We ran r2SCAN+rVV10 shifted to the HSE06 gap on Cs2AuH in Cmcm, orthorhombic and found that its theoretical optical absorption onset relative to E_g is 0.78 eV, its direct optical absorption onset E_onset at 10 μm⁻¹ is 1.59 eV, its direct absorption coefficient at 589 nm is 11 per μm and its photovoltaic efficiency limit of a 0.5 μm film from direct optical transitions is 11.0 %.